First-principles data

We ran r2SCAN on HSE06 geometries on a C dopant on an O site complexed with a C dopant on an O site in ferroelectric orthorhombic hafnia (charge +1, spin 1/2, on the O site with 4 Hf at a mean 2.18 Å and the O site with 4 Hf at a mean 2.18 Å, about C1 symmetry, nucleus: C with 1 C at 1.31 Å and 4 Hf at 2.23 to 2.58 Å, part of the defect and with the most spin) (remark: the electron may be partly the host's own) and found that its atomic spin population (Voronoi partitioning) is 0.302 electrons.